compound; case; method; remark; result
Si solute at a Σ7 (111) twist boundary in fcc Cu; Γ = 1/1.16 atoms/nm²; PBEsol; only its sign in r2SCAN was checked against measurements; Δ(2γ_int) per solute atom in the Rice-Wang model, solute at its most stable site on either fracture surface (negative = embrittling) -0.29 eV
Zn impurity at the Σ9 (114)[11̄0] symmetric tilt grain boundary in face-centered cubic Rh; Γ = 1/1.23 atoms/nm²; r2SCAN; "only its sign was checked against measurements; the host has moments that may be an artifact; the fracture surfaces are metastable"; "effect of solute on work of separation, per solute atom, Rice-Wang (positive = cohesion-enhancing, negative = embrittling), without solute rearrangement to other surface sites -0.05 eV; areal change in separation energy caused by the solute, with no solute rearrangement to other sites on the fracture surface -0.01 J/m2"